Simulation summary

At the DFT-PBE level, InY2ScO6 (R3) (remark: doubtful: it includes the strain energy of another functional's geometry) shows a formation energy of -3.01 eV/atom.
According to DFT-PBE, Co2Pd (Immm) (+3% biaxial strain in the (001) plane, other dimensions held) has a net magnetic moment μ of 1.30 μ_B/atom.
At the PBE0 level, MnKCsF6 (F-43m) shows a largest on-site spin moment of 2.884 μ_B.
According to DFT-PBE, MoVTi2Si8 (C222) (shear strain of +2.25% between the [100] and [001] directions) has a DOS within ~0.4 eV of EF of 0.381 states/eV per atom, a strain-induced change in total energy of 2.722 meV per atom and a shear stress τ of 2.818 GPa.
According to DFT-PBE, CuAgAs2S2 (Pmn2_1) (-2% biaxial strain parallel to (010)) has an a-axis length of 3.815 Å, a lattice parameter b of 12.09 Å, a unit-cell edge length c of 5.591 Å, a volumetric mass density of 4.964 g cm⁻³, an average nearest-neighbor distance of 2.322 Å and a smallest first-neighbour distance of copper of 2.308 Å.
According to PET-OMAD-S (machine-learned potential), pyrite-type palladium diselenide (+0.75% biaxial strain parallel to (110)) has a strain-induced change in total energy of 0.523 meV per atom and an average of the two in-plane principal stresses (tension taken as positive) of 0.630 GPa.
According to PET-MAD-S 1.6 (machine-learned potential), GaScB2N4 (Amm2) (under uniaxial strain of +1% in the [010] direction) has an average volume per atom of 9.1 A^3/atom.
At the PW91 level, Na2ZnTaO4 (P-6m2) shows a DOS within ~0.2 eV of EF of 0.131 states/eV per atom.